## gaseous Ni(SiH2Cl)(tmeda)Cl, tmeda: tetramethylethylenediamine
ωB97X-D3(BJ) results
electric dipole moment: 9.90 D

## polar orthorhombic (Pca21) Hf0.25Zr0.75O2 with Ge on 6.25% of the cation sites, zero stress, single Zr23Hf7Ge2O64 SQS, homogeneous polarization switching via Pbcm, O ions crossing the cation planes
PBEsol results
remark: not checked against measurements
transition-state energy for polarization switching, relative to the initial polar state: 150.1 meV per formula unit
E_reversed − E_initial (dopants fixed in place): 0.1 meV per formula unit
ferroelectric polarization P_s along c, half of the total reversal 2P_s: 76.0 μC cm⁻²

## Ni2 cluster adsorbed on clean alpha-Al2O3(0001), putative global minimum, unreacted with the surface
rev-vdW-DF2 results
remark: the same calculation in r2SCAN+rVV10 missed its lab check; the flat form isn't level
per-atom dissociation energy of the supported cluster into isolated adatoms: 0.98 eV
detachment energy of one atom to an isolated adatom: 1.97 eV
E_form per atom (vs. bulk metal): 2.12 eV

## (100) face of β-ZrF4, reaction ZrCl3* + F* + HCl(g) → ZrCl4* + HF(g) at a top Zr atom (originally bonded to 6 F), lateral cell area of 1.54 nm²
RPBE//r2SCAN+rVV10 results
remark: not checked against measurements; a state may be metastable
ΔE_rxn for the ligand-uptake step: 0.91 eV

## wurtzite GaN with 6.25% Ca on the cation sublattice compensated by V_N on 2.08% of N sites, no applied stress, one quasirandom Ga45Ca3N47 supercell, lowest-energy route found for polarity inversion of 48 f.u., path unconstrained
r2SCAN results
remark: not checked against measurements
transition-state energy for polarization switching, relative to the initial polar state: 98.0 meV per formula unit

## gas-phase ion-pair formation e⁻ + TMDSO → (CH3)2SiHOSi(CH3)2⁺ + H⁻ + e⁻, parent molecule: 1,1,3,3-tetramethyldisiloxane
CCSD(T)//ωB97X-D3(BJ) results
remark: not checked against measurements
thermodynamic energy threshold E_thr at 0 K: 9.18 eV

## 4H-SiC, Co_C center, Wyckoff 2a site, 4-fold coordinated by Si, mean neighbour distance 1.89 Å
DD-RSH-CAM results
shortest Co–C bond length, q = 0: 2.09 Å
Co off-site displacement, q = 0: 1.54 Å
shortest Co–C bond length, q = -1: 2.05 Å
Co off-site displacement, q = -1: 1.57 Å

## interstitial Cl in amorphous In-Ga-Zn oxide (In:Ga:Zn = 2:1:2), at a site where it rests at charge -1 as a chloride ion, with Cl bonded to Zn at 2.33 Å, In at 2.78 Å, Fermi level at the conduction band minimum, against ½Cl2
r2SCAN results
remark: a learned potential made the glass; not checked against measurements; one site in one model
E_form, charge state -1: -1.30 eV

## adsorbed Ru(CH3CH) on Ru(10-11)
rev-vdW-DF2 results
minimum Ru-Ru bond length between adsorbate and surface: 2.42 Å
nearest surface Ru distance from adsorbate C: 2.08 Å
nearest surface Ru distance from adsorbate H: 1.80 Å
Ru–C bond length in the adsorbate: 2.03 Å
longest C-H bond length in the adsorbate: 1.23 Å
C-C bond length of the adsorbed species: 1.52 Å

## cubic BN (No. 216), C_B center, charge -1, atom: C with 3 N at 1.48 to 1.49 Å and 1 B at 1.61 Å, part of the defect
r2SCAN results
net Bader charge on C in the ground state: 0.45 e

## bare Co(0001), reaction [C2H5O]* + Hf(NMe2)4 → NMe2* + [C2H5O]Hf(NMe2)3 (Hf(NMe2)4 = tetrakis(dimethylamido)hafnium) at a full inhibitor layer of ethanol (bound by EtOH → C2H5O* + ½ H2; 5.4 per nm²), 1.47 nm² cell
r2SCAN+rVV10 results
remark: an unconfirmed saddle
length of the reacting Hf–O bond in the transition-state structure: 2.28 Å
length of the reacting Hf–N bond in the transition-state structure: 2.24 Å
length of the reacting N–Co bond in the transition-state structure: 2.54 Å

## gas-phase dissociation Ir(iPr-amd)(CO)⁺ → Ir(iPr-amd)⁺ + CO, iPr-amd: N,N'-diisopropylacetamidinato
ωB97M-V//ωB97X-D3(BJ) results
remark: not checked against measurements; far from the other functionals
D(0 K): 2.26 eV

## lithium- and hafnium-codoped wurtzite AlN, with 8.33% and 16.7% of cation sites occupied, respectively, zero external stress, random alloy modelled by one Al36Hf8Li4N48 SQS
r2SCAN results
c-axis longitudinal speed of sound under open-circuit conditions: 7.72 km s⁻¹

## gaseous SrCp, name: (cyclopentadienyl)strontium
PBE0-D3(BJ)//ωB97X-D3(BJ) results
remark: not checked against measurements
vertical ionisation energy (VIE): 4.93 eV
first adiabatic ionization energy: 4.86 eV
EA (vertical): 0.65 eV
electron affinity E(optimized neutral) − E(optimized anion): 0.72 eV
anion vertical electron detachment energy (VEDE): 0.75 eV

## clean Si(001)-2x1, reaction PH3(g) → PH2* + H* (dissociative adsorption) at the two atoms of one dimer (bare Si and bare Si), 2.36 nm² slab cell
r2SCAN+rVV10 results
transition-state interatomic distance of the P–Si bond made in the reaction: 2.28 Å
transition-state interatomic distance of the H–Si bond made in the reaction: 2.04 Å
d(P–H) at the TS (bond cleaved): 1.58 Å
lower limit of the transition-state imaginary frequency: 920 1/cm

## a-Ta2O5 with a surface OH coverage of 4.7 per nm², reaction C2H3O2* + H2O → AcOH + OH* at a full inhibitor layer of acetic acid (bound by AcOH + OH* → C2H3O2* + H2O; 3.9 per nm²), supercell area 1.27 nm², p_gas = 10 Pa
transition-state theory on r2SCAN+rVV10 results
remark: this method missed its lab check on layers' densities and losses; includes a rearrangement of the surface; one patch of a glass that a learned potential made; the reference surface relaxed to a lower form; the slab has a lower form
E_a(from adsorbed state, 250 °C) in the Arrhenius rate law: 0.18 eV
log10(A / s⁻¹) for the reaction from the adsorbed state at 250 °C: 12.6
log10(k/s⁻¹) from the adsorbed state at 250 °C: 10.9